Computed values

Compound, System, Theory, Remark, Result
decomposition of chemisorbed or physisorbed SiCl₂I to surface-bound SiClI and Cl on Ni/Si-terminated NiSi(111), -, r2SCAN+rVV10//rev-vdW-DF2, not checked against measurements; the surface itself rearranges; a bond is so stretched that an adsorbate may be little more than its pieces, reaction energy (each species adsorbed separately) -0.97 eV
SiGe (F-43m) with Bi on 1.56% of the Ge sites (3.7×10²⁰ cm⁻³), "ordered alloy, periodic array of neutral dopants, at the undoped r2SCAN lattice, no spin-orbit coupling", TASK on r2SCAN geometries, "the same calculation in HSE06 missed its lab check; the mass is rough, as the band is strongly mixed", optical effective mass of the electrons 0.312 m_e; unscreened plasma energy 1.27 eV
cleavage of the IrBr₂–Cl bond in gas-phase IrClBr₂, -, ωB97M-V//ωB97X-D3(BJ), not checked against measurements, bond dissociation energy at 0 K 2.41 eV
gaseous Co(NH2), name: amidocobalt, CCSD(T)//ωB97X-D3(BJ), not checked against measurements, vertical ionization energy 7.40 eV; adiabatic ionization energy 7.25 eV; vertical electron affinity 1.02 eV; adiabatic electron affinity 1.06 eV; anion vertical detachment energy 1.08 eV
tetragonal PbTiO₃(001) film (space group P4mm) between two short-circuited SrO-terminated SrMoO₃(001) electrodes, "17 cation planes thick, ending in TiO2, cubic perovskite SrMoO3 strained to fit the film, abrupt single-domain model, at the interface that the polarization points toward", r2SCAN+rVV10, not checked against measurements, distance from the film's outermost cations to the electrode's first plane 1.91 Å; buckling of the electrode's first plane 0.03 Å; Bader charge of the nearer half of the electrode 1.03 e/nm²; mean Bader charge of the film's outermost O -1.31 e; greatest height of the film's O beyond its outermost cations -0.06 Å
reaction Ir(EtCp)(chd)* → Ir(cyclo[C(CHCH3)CHCHCHCH])(chd)* + H* on Ir(111) precovered with 7.4 O per nm², "1.61 nm² cell, chd: 1,3-cyclohexadiene", r2SCAN+rVV10//rev-vdW-DF2, "the same calculation in rev-vdW-DF2 missed its lab check on clean surfaces' barriers; the barrier may be too high, as the path starts above the reactants' lowest state; it binds differently on the clean surface", "energy of the transition state less that on the clean surface, both relative to the gas 0.54 eV"
reaction Sc(N(CH3)2)3* + H* → Sc(N(CH3)2)2* + HN(CH3)2* on Al/Sc-terminated Al3Sc(111), -, harmonic transition-state theory on rev-vdW-DF2, "this method missed its lab check on barriers; the saddle is only one stage's, and another may be higher; DFT didn't follow the whole path", "log10 of the forward rate constant in s⁻¹ (200 °C, per site at unit coverages) 3.2; log10 of the forward rate constant in s⁻¹ (300 °C, per site at unit coverages) 5.1; log10 of the forward rate constant in s⁻¹ (400 °C, per site at unit coverages) 6.4; log10 of the backward rate constant in s⁻¹ (300 °C, per site at unit coverages) 8.1"
diffusion of the Si vacancy along the coincidence interface of B20 CoSi(001) with Ti(0001), "heterointerface cell of 6:15 surface cells at 0°, Ti lattice strained to fit by 3.4% and -0.5%", PBEsol, "the same calculation in r2SCAN missed its lab check; an idealized interface; metastable, as the host can rebuild around the defect; not relaxed in its magnetic state; the interface was relaxed in a higher electronic state", segregation energy from the same defect in bulk CoSi (negative if bound) -0.91 eV